DFT results

the gas-phase protolysis Ru(EtCp)(dmpd) + HI → Ru(EtCp)I + Hdmpd, Hdmpd: 2,4-dimethyl-1,3-pentadiene, dmpd: 2,4-dimethylpentadienyl
functional: ωB97X-D3(BJ)
Ru–I internuclear separation for the new bond in the first-listed product: 2.56 Å
Mayer bond index for the Ru-I bond formed in the first product: 0.96
Hirshfeld charge of Ru in the first product: 0.27 e
newly formed H–C bond distance in product 2: 1.10 Å
Mayer bond order of the second product's new hydrogen–carbon bond: 0.96

gaseous RuI(CO)2⁻, singlet, anion of: dicarbonyliodoruthenium
functional: ωB97X-D3(BJ)
Ru–I distance: 2.638 Å
central atom–ligand distance d(Ru–C): 1.790 Å
angle C-Ru-C: 83 degrees
narrowest C–Ru–I angle: 135 degrees
maximum bond angle θ(C-Ru-I): 142 degrees